Computed values

HISS predicts that low-density amorphous InGaZnO4 (mass density 4.75 g/cm³) containing an O_i defect (remark: a learned potential made the glass; not checked against measurements, and a related check on crystals missed) has a σ of ε(0/-2) over sites of 0.22 eV and a standard deviation over sites of the (0/-2) transition level above the valence band maximum of 0.29 eV.